r2SCAN + SOC gives holes in rhombohedral boron carbide a Seebeck coefficient at 300 K (doping 1e+18 per cm³) of 659 μV/K, a Seebeck coefficient at 300 K (doping 1e+19 per cm³) of 460 μV/K, a Seebeck coefficient at 300 K (doping 1e+20 per cm³) of 264 μV/K and a Seebeck coefficient at 300 K (doping 1e+21 per cm³) of 83 μV/K.

r2SCAN + SOC gives electron transport in Sc2KF7 (Cmmm, no. 65) a Seebeck coefficient at 300 K (doping 1e+18 per cm³) of -650 μV/K, a Seebeck coefficient at 300 K (doping 1e+19 per cm³) of -452 μV/K, a Seebeck coefficient at 300 K (doping 1e+20 per cm³) of -258 μV/K and a Seebeck coefficient at 300 K (doping 1e+21 per cm³) of -95 μV/K.